DFT results

When a slab model of the (101) surface of lanthanum tantalum nitride La3Ta2N6 (about 12 Å thick, with Sb for the outermost Ta) is calculated with r²SCAN, the E_vac − E_F is 3.85 eV.
We ran r²SCAN on Zr4InC2Se (P-6m2) and found that its average DOS within approximately ±0.4 eV of the Fermi level is 0.234 states/eV per atom.
We ran r²SCAN on CuInSiSe4 (I-4) and found that its lattice parameter a is 5.834 angstrom and its cell length c is 10.37 angstrom.
We ran r²SCAN on intermetallic Y5Cu4Al(110) surface (No. 123) (9.7 Å film) and found that its E_vac − E_F is 3.33 eV.